Simulation summary

crystal  symmetry  method  remark  mixing energy relative to SbSe2 and SbS2 in the C2/m structure [meV/atom]
monoclinic SbSeS  Cm  DFT-LDA  doubtful: it includes the strain energy of another functional's geometry  10.38